First-principles data

[r2SCAN+U] orthorhombic Ba4 Fe1 O12 Sb2 Sr1 in Aea2: mass per unit volume = 6.32 g/cm³, energy above the convex hull of competing phases = 32 meV atom⁻¹